Simulation summary

A substitutional antimony impurity at the tin site next to a vacancy on the tin sublattice (Sb$_{\mathrm{Sn}}$–V$_{\mathrm{Sn}}$) in rutile tin dioxide in P4$_2$/mnm (charge -2, spin 1/2, about C1 symmetry, nucleus: Sn with 6 O at 1.94 to 2.10 Å, 4.73 Å from the atom with the most spin) was studied in HSE06 hybrid DFT (remark: not fully relaxed; the isotropic part lacks core polarization), where its smallest-magnitude principal value of the ¹¹⁹Sn hyperfine tensor equals 10.1 MHz, its intermediate-magnitude principal value of the ¹¹⁹Sn hyperfine tensor equals 13.4 MHz and its largest-magnitude principal value of the ¹¹⁹Sn hyperfine tensor equals 13.5 MHz.